Calculated properties

crystal, symmetry, theory, remark, result
SrBaF4, "R-3m, no. 166", r2SCAN meta-GGA, doubtful, hole mass (harmonic mean over directions) 4.258 m_e
Al5P3O3, Pmm2, DFT-LDA, -, hole mass (harmonic mean over directions) 0.394 m_e
Na3Ag3Sb2, "R-3m, no. 166", PBEsol+D3, doubtful: the gap is so narrow that the bands may be inverted, hole mass (harmonic mean over directions) 0.240 m_e
ScInS2, R-3m, TM, -, hole mass (harmonic mean over directions) 0.277 m_e
CsKLi2Sn2S4, "Cm, no. 8", r2SCAN meta-GGA, -, hole mass (harmonic mean over directions) 1.442 m_e; highest zone-centre vibration of the computed cell 453.5 cm⁻¹
Ga5As4P, "Imm2, no. 44", DFT-LDA, -, hole mass (harmonic mean over directions) 0.088 m_e
Cu3AlGa2S6, "C2/m, no. 12", DFT (PBEsol), doubtful, hole mass (harmonic mean over directions) 0.631 m_e
PbSiS2Se2, "C2, no. 5", SCAN+rVV10, -, hole mass (harmonic mean over directions) 0.498 m_e
CaLaAsSe, "R3m, no. 160", TASK, -, hole mass (harmonic mean over directions) 0.780 m_e
Mg2CuGaTe4, "I-42m, no. 121", DFT-LDA, -, hole mass (harmonic mean over directions) 0.328 m_e
Hg4S3Te, "Pmn21, no. 31", HISS, -, hole mass (harmonic mean over directions) 0.166 m_e
Al5P2As2Sb, "Imm2, no. 44", r2SCAN meta-GGA, doubtful, hole mass (harmonic mean over directions) 0.405 m_e
Cs3KAu4, Pm-3m, mBJ, -, hole mass (harmonic mean over directions) 0.690 m_e
Cd6SSe2Te3, "Pm, no. 6", BEEF-vdW, -, hole mass (harmonic mean over directions) 0.162 m_e
InAl2Se3, "C2/m, no. 12", r²SCAN+D4, -, hole mass (harmonic mean over directions) 0.945 m_e
Al2B4N5Sb, "R3, no. 146", DFT-LDA, -, hole mass (harmonic mean over directions) 1.275 m_e
RbMgSbBr6, P312, DFT (PBEsol), doubtful, hole mass (harmonic mean over directions) 7.182 m_e
CsRbLi2Te2, "P4mm, no. 99", r2SCAN meta-GGA, -, hole mass (harmonic mean over directions) 0.802 m_e
CsRb3AuI2Cl, "Pm, no. 6", DFT (PBEsol), doubtful, hole mass (harmonic mean over directions) 1.718 m_e
BaCa3S4, "P4/mmm, no. 123", MVS, doubtful, hole mass (harmonic mean over directions) 0.559 m_e
Sr4BeCdP2As2, "Pm, no. 6", r2SCAN meta-GGA, -, hole mass (harmonic mean over directions) 0.236 m_e
Li4CaP2, R-3m, DFT (PBEsol), -, hole mass (harmonic mean over directions) 0.405 m_e; shear modulus (Hill average) 40.41 GPa; Young's modulus (Hill average) 94.24 GPa; elastic constant C11 115.8 GPa; elastic constant C12 22.28 GPa
KLi2LaP2, P-3m1, DFT-LDA, -, hole mass (harmonic mean over directions) 0.424 m_e; shear modulus (Hill average) 30.88 GPa; Young's modulus (Hill average) 73.23 GPa; elastic constant C11 105.2 GPa; elastic constant C12 13.64 GPa
Cs2RbInF6, R-3, r2SCAN meta-GGA, doubtful, hole mass (harmonic mean over directions) 2.264 m_e